amorphous InGaZnO4 quenched at 270 K/ps, O atom (bonded to 2 In and 2 Zn; 2.85 Å from the defect) at interstitial H (charge +1; as a hydroxyl; nearest metals Zn at 2.3 Å, In at 2.6 Å, Ga at 2.6 Å, Zn at 2.7 Å and In at 3.0 Å) by DFT (r2SCAN) (remark: not checked against measurements; a learned potential made the glass; without the cell's charged background, about 0.2 eV higher per unit of positive charge; with the core hole its sign may differ) → initial-state chemical shift of the O 1s binding energy from its mean in the defect-free film -0.27 eV, defect-induced initial-state shift in the O 1s binding energy of the same atom 0.18 eV
amorphous In2O3, O atom (bonded to 3 In; to 4 In without the defect; 2.79 Å from the defect) at an O vacancy (charge +2; the missing O was bonded to 3 In; nearest metals In at 2.2 Å, In at 2.4 Å, In at 2.6 Å, In at 3.2 Å and In at 3.6 Å) by DFT (r2SCAN) (remark: not checked against measurements; a learned potential made the glass; without the cell's charged background, about 0.2 eV higher per unit of positive charge; with the core hole its sign may differ) → initial-state chemical shift of the O 1s binding energy from its mean in the defect-free film 0.07 eV, defect-induced initial-state shift in the O 1s binding energy of the same atom -0.01 eV
amorphous In-Ga-Zn-O (In:Ga:Zn = 3:1:2), O atom (bonded to 4 In; 3.18 Å from the defect) at an O vacancy (charge +2; the missing O was bonded to 3 In; nearest metals In at 2.1 Å, In at 2.2 Å, In at 2.6 Å, In at 2.7 Å and Zn at 3.6 Å) by DFT (r2SCAN) (remark: not checked against measurements; a learned potential made the glass; without the cell's charged background, about 0.2 eV higher per unit of positive charge; with the core hole its sign may differ) → initial-state chemical shift of the O 1s binding energy from its mean in the defect-free film 0.23 eV, defect-induced initial-state shift in the O 1s binding energy of the same atom 0.16 eV
amorphous In-Ga-Zn-O (In:Ga:Zn = 2:3:1), O atom (bonded to 2 In and 1 Zn; 4.00 Å from the defect) at interstitial H (charge +1; as a hydroxyl; nearest metals Ga at 2.4 Å, Zn at 2.8 Å, In at 2.8 Å, In at 3.4 Å and In at 3.5 Å) by DFT (r2SCAN) (remark: not checked against measurements; a learned potential made the glass; without the cell's charged background, about 0.2 eV higher per unit of positive charge; with the core hole its sign may differ) → initial-state chemical shift of the O 1s binding energy from its mean in the defect-free film -0.41 eV, defect-induced initial-state shift in the O 1s binding energy of the same atom 0.02 eV